Rb2MnI4 [No. 139], -1.5% (001) biaxial strain by optB86b-vdW+U → net spin moment 0.00 μB per atom
Zn2AsBr [No. 122] by TASK → hole effective mass (harmonic mean over directions) 0.766 mₑ
HfMo3C4 [No. 65] by WC → density of electronic states g(E) within roughly 0.2 eV on either side of the Fermi level 0.543 states/eV per atom
AgCu2AsTe4 [No. 121] by PBEsol → density of electronic states g(E) within roughly 0.2 eV on either side of the Fermi level 0.310 states/eV per atom, VRH shear modulus G 17.63 GPa, isotropic Young's modulus in the Voigt–Reuss–Hill (VRH) scheme 47.91 GPa, elastic tensor component C11 72.43 GPa, elastic tensor component C12 51.65 GPa, elastic tensor component C13 48.29 GPa
MgPbCdSnTe4 [No. 10] by SCAN → mixing energy relative to Pb2CdSnTe4 and Mg2CdSnTe4 in the P2/m structure 8.121 meV/atom
MgHg3Se3Te [No. 156] by r2SCAN → calculated electronic band gap 0.00 eV
CsKS [No. 131] by AM05 → mean atomic volume 39.9 Å3/atom
Ni2CuGa [I-4m2] by PET-OMat-S (machine-learned potential) → K0 160 GPa
scandium arsenate (ScAsO4) [No. 65] by MACE-MPA-0 (machine-learned potential) → K0 169 GPa
TaNi2 [No. 191] by PBEsol → density of electronic states g(E) within roughly 0.2 eV on either side of the Fermi level 1.259 states/eV per atom, mean Fermi velocity ⟨vF⟩ 3.445 10⁵ m/s
EuMg6In2 [No. 123] by PET-OMat-S (machine-learned potential) (remark: without LO-TO splitting) → highest phonon wavenumber at q = 0 (without LO–TO splitting) 236 1/cm
Sc2Te [I4/mmm], -1.5% biaxial strain in the (001) plane by r2SCAN → (001) out-of-plane strain 1.112 %
In4AlSb5 [R3m] by OFR2 (remark: doubtful: the gap is so narrow that the bands may be inverted) → hole effective mass (harmonic mean over directions) 0.046 mₑ
Sc4InSiC2 [P-6m2] by SevenNet-l3i5 (machine-learned potential) → lowest optical-branch frequency at the BZ center (negative for an imaginary mode) 67.64 1/cm
Ca4NSbTe [No. 63] by PBEsol → electron band mass 0.28 mₑ
Ru2CoAl3 [No. 123] by HISS → density of electronic states g(E) within roughly 0.2 eV on either side of the Fermi level 0.318 states/eV per atom